Task: estimate the HSEsol result for the (010) surface of Pb2ZrTiO6 (space group Amm2) (16.0 Å film).
Answer: ionisation energy 6.2 eV

Task: estimate the PW91 result for the (110) surface of NbRu2Al (space group Fm-3m) (4.4 Å film).
Answer: density of electronic states g(E) within roughly 0.2 eV on either side of the Fermi level 0.828 states/eV per atom

Q: What does DFT (PBEsol) give for NiRu (space group P4/mmm)?
A: The calculated VBM–CBM gap is 0.0 eV.

Task: estimate the rSCAN result for a sheet of MoSeTe (space group P-3m1) (2 layers).
Answer: ionisation energy 5.7 eV

Task: estimate the PBE+D3(BJ) result for Pb_Ag in CsAgO (cesium silver oxide) (space group I4/mmm, no. 139) (8.33% Pb doping).
Answer: total spin magnetic moment of the cell 1 μ_B and maximum local spin moment 0.703 μ_B

Task: estimate the SevenNet-l3i5 (machine-learned potential) result for CoMnN₂ (cobalt manganese nitride) (space group R3m, no. 160).
Answer: V/N 10 A^3/atom

Q: What does r2SCAN meta-GGA give for Cd substituting for Al in NbWAlC (space group P63mc) (1 in 8)?
A: The energy of substitution is 1.1 eV.

Task: estimate the rigid-ion Morse (force field) result for the (010) surface plane of Zn₂SnO₄ (zinc orthostannate) (space group Pbam, no. 55) (9.7-Å-thick slab).
Answer: surface energy per unit area 0.9 J/m²

Task: estimate the HSE06@PBE result for an ultrathin sheet of HfPtS₂Se₂ (space group Pm, no. 6) (1L).
Answer: calculated Eg (direct) 1.635 eV

Task: estimate the DFT (PBE) result for Mo3FeCo2B3 (space group Amm2).
Answer: magnetization M 0.2 Bohr magnetons per atom

Task: estimate the r2SCAN meta-GGA result for Ni substituting for Ge in Ti4Si3Ge (space group Fmmm) (1 in 4).
Answer: energy of substitution -0.5 eV

Q: What does DFT (PBE) give for SrSnPb2 (space group P4/mmm)?
A: The crystal density is 8.248 g cm⁻³, the mean distance to the closest neighbouring atom is 3.527 angstrom, the a is 4.988 angstrom, the c-axis length is 5.024 angstrom, the mean separation ⟨d⟩ between lead and its 12 closest neighbors is 3.535 angstrom and the mean separation ⟨d⟩ between tin and its 12 closest neighbors is 3.535 angstrom.

Task: estimate the B3LYP result for a neutral O vacancy in Sc2O2S (space group P63/mmc) (30-atom cell).
Answer: calculated energy gap between occupied and unoccupied states 1.826 eV

Q: What does DFT (PBE) give for the Ba-In compound BaIn₄ (space group I4/mmm, no. 139)?
A: The density of electronic states g(E) within roughly 0.2 eV on either side of the Fermi level is 0.266 states/eV per atom.

Task: estimate the DFT (PBEsol) result for the (110) surface plane of GeSiO₄ (space group C222₁, no. 20) (15.0-Å-thick slab).
Answer: CBM depth below vacuum 4.3 eV

Q: What does rVV10 give for WCo2 (space group Fd-3m) (remark: doubtful: the result may owe much to the strain of another method's geometry)?
A: The DOS spin polarization near EF is -1.49 % and the maximum local spin moment is 0.046 μ_B.